With PET-OMat-S (machine-learned potential), we obtain for Cu2GeTe3 (space group Imm2) an energy of formation of -0.1 eV/atom. When Cu2GeTe3 (phase not stated) is measured, the formation enthalpy is -92 kJ/mol, or -0.159 eV/atom (298 K, EMF). With DFT-r2SCAN, we obtain for Y2Pt10In3Ga (space group Amm2) an energy of formation of -0.8 eV/atom. Calculations on RbGeBiI6 (space group P312) with r2SCAN+D3(BJ) (remark: doubtful: it includes the strain energy of another functional's geometry) yield an energy of formation of -0.9 eV/atom. Calculations on NaBeSb (space group P4/nmm) with DFT-PBEsol yield an energy of formation of -0.2 eV/atom. Calculations on Al3P2Sb (space group Immm) with PBEsol+D3 (remark: doubtful: it includes the strain energy of another functional's geometry) yield an energy of formation of -0.2 eV/atom. With DFT-HSE06, we obtain for Cu2InSn (space group Pmc21) (remark: doubtful: it includes the strain energy of another functional's geometry) an energy of formation of 0.0 eV/atom. With PET-OMat-S+D3(BJ) (machine-learned potential), we obtain for RhTeBr (space group C2/m) an energy of formation of -0.6 eV/atom. Calculations on Mo5Ru (space group P4/mmm) with RPA@r2SCAN yield an energy of formation of 0.1 eV/atom. With SevenNet-l3i5 (machine-learned potential), we obtain for CaMnPH (space group P63mc) (remark: not the ground state) an energy of formation of -0.6 eV/atom. Calculations on Mg2RuGa (space group P63/mmc) with TM yield an energy of formation of -0.1 eV/atom. With DFT-r2SCAN, we obtain for Sc2IrCrO8 (space group Cmmm) an energy of formation of -2.3 eV/atom. Calculations on Ni2B (space group P63/mmc) with RPA@r2SCAN yield an energy of formation of 0.0 eV/atom. As measured, Ni2B (tetragonal, I4/mcm) has a formation enthalpy of -63.8 kJ/mol (298 K). Calculations on InSnBi (space group Pnma) with DFT-PBEsol yield an energy of formation of 0.0 eV/atom. With GAM, we obtain for ordered MgSe0.75S0.25 (space group P-43m) an energy of formation of -0.9 eV/atom. With DFT-HSE06, we obtain for La2PdCuSb2O2 (space group P-4m2) (remark: doubtful: it includes the strain energy of another functional's geometry) an energy of formation of -1.9 eV/atom. Calculations on ScPt2Cd (space group P4/mmm) with WC yield an energy of formation of -0.8 eV/atom.